First-principles data

## tetragonal Mg3Rh2Cu in P4/mmm
r²SCAN results
shortest Mg–Rh bond length: 2.63 Å
shortest Mg–Cu bond length: 2.71 Å